Computed values

SnO2:Br (P42/mnm, 2.08% of the O sublattice, [Br] = 1.1×10²¹ cm⁻³), periodic array of neutral dopants, at the undoped r2SCAN lattice, site symmetry m, no spin-orbit coupling / LAK on r2SCAN geometries (remark: the same calculation in HSE06 missed its lab check; another form is close in energy, and other methods may prefer it) / calculated band-gap change ΔE_g for jellium electron doping of the pure host to the same carrier concentration -0.002 eV / optical gap widening in a charged cell of the undoped host with as many extra electrons and a uniform positive background 1.446 eV / optical effective mass of the undoped host with the same number of electrons added in a jellium background 0.407 m0 / unscreened free-carrier plasma energy of the undoped crystal with as many electrons and a uniform neutralising background 1.97 eV
boron-doped Si3Ge (P-4m2) containing 2.5×10²⁰ cm⁻³ of substitutional B_Si (0.694% of that sublattice), ordered alloy, periodic array of neutral dopants, site beside 4 Si, at the undoped r2SCAN lattice, site symmetry -42m, no spin-orbit coupling / TASK on r2SCAN geometries (remark: the same calculation in HSE06 missed its lab check; another form is close in energy, and other methods may prefer it) / calculated band-gap change ΔE_g for jellium hole doping of the pure host to the same carrier concentration 0.006 eV / optical mass m_opt with the acceptors replaced by host atoms and jellium at the same hole count 0.287 m0 / unscreened free-carrier plasma energy of the dopant-free host under p-type jellium doping to the same carrier concentration 1.10 eV
Si-doped InP (F-43m, 6.1×10²⁰ cm⁻³, 3.12% of In sites substituted), periodic array of neutral dopants, at the undoped r2SCAN+rVV10 lattice, no spin-orbit coupling / TASK on r2SCAN geometries (remark: the same calculation in HSE06 missed its lab check) / calculated band-gap change ΔE_g for jellium electron doping of the pure host to the same carrier concentration -0.022 eV
Si (Fd-3m) with B on 3.12% of the Si sites (1.5×10²¹ cm⁻³), periodic array of neutral dopants, at the undoped r2SCAN lattice, no spin-orbit coupling / TASK on r2SCAN geometries (remark: the same calculation in HSE06 missed its lab check) / calculated band-gap change ΔE_g for jellium hole doping of the pure host to the same carrier concentration 0.034 eV / optical mass m_opt with the acceptors replaced by host atoms and jellium at the same hole count 0.363 m0 / unscreened free-carrier plasma energy of the dopant-free host under p-type jellium doping to the same carrier concentration 2.42 eV
Sb-doped 3C-SiC (F-43m, 4.5×10²⁰ cm⁻³, 0.926% of Si sites substituted), periodic array of neutral dopants, at the undoped r2SCAN lattice, no spin-orbit coupling / LAK on r2SCAN geometries (remark: the same calculation in HSE06 missed its lab check) / calculated band-gap change ΔE_g for jellium electron doping of the pure host to the same carrier concentration -0.015 eV / optical effective mass of the undoped host with the same number of electrons added in a jellium background 0.336 m0 / unscreened free-carrier plasma energy of the undoped crystal with as many electrons and a uniform neutralising background 1.36 eV
SnO2 (space group P42/mnm) with 2.08% of the Sn atoms replaced by W (5.7×10²⁰ cm⁻³), periodic array of neutral dopants, at the undoped r2SCAN lattice, no spin-orbit coupling / LAK on r2SCAN geometries (remark: the same calculation in HSE06 missed its lab check) / calculated band-gap change ΔE_g for jellium electron doping of the pure host to the same carrier concentration -0.001 eV / optical gap widening in a charged cell of the undoped host with as many extra electrons and a uniform positive background 0.991 eV / optical effective mass of the undoped host with the same number of electrons added in a jellium background 0.350 m0 / unscreened free-carrier plasma energy of the undoped crystal with as many electrons and a uniform neutralising background 1.50 eV
4H-SiC (P63mc) with N on 6.25% of the C sites (3.0×10²¹ cm⁻³), periodic array of neutral dopants, site beside 4 Si (quasi-cubic), at the undoped r2SCAN lattice, site symmetry 3m, no spin-orbit coupling / LAK on r2SCAN geometries (remark: the same calculation in HSE06 missed its lab check; another form is close in energy, and other methods may prefer it) / calculated band-gap change ΔE_g for jellium electron doping of the pure host to the same carrier concentration -0.080 eV / optical effective mass of the undoped host with the same number of electrons added in a jellium background 0.517 m0 / unscreened free-carrier plasma energy of the undoped crystal with as many electrons and a uniform neutralising background 2.84 eV
Si3Ge (P-4m2) with Bi on 4.17% of the Si sites (1.5×10²¹ cm⁻³), ordered alloy, periodic array of neutral dopants, site beside 2 Si and 2 Ge, at the undoped r2SCAN lattice, site symmetry mm2, no spin-orbit coupling / HSE06 on r2SCAN geometries (remark: this method missed its lab check; another form is close in energy, and other methods may prefer it) / calculated band-gap change ΔE_g for jellium electron doping of the pure host to the same carrier concentration -0.058 eV